{"formula": "RbLuO2", "sg": "P63/mmc", "xc": "r2SCAN meta-GGA", "magnetization M [μB/atom]": 0.00}
{"formula": "Zn6Ga10Ge9N26", "sg": "P3, #143", "xc": "r2SCAN meta-GGA", "mean atomic volume [Å³/atom]": 11.5}
{"formula": "FeMo2O4", "sg": "I41/amd, #141", "xc": "r2SCAN+U", "remark": "the magnetic order is undecided", "maximum local magnetic moment [Bohr magnetons]": 3.37, "magnetisation μ0M [T]": 0.00}
{"formula": "InOBr", "sg": "Pmmn, #59", "case": "substitutional Zn on the In site", "xc": "the study of a defect (r2SCAN+rVV10, against HSE06's band edges, with one trapped carrier's self-interaction removed)", "formation energy of the dopant with the Fermi level at midgap [eV]": 1.80}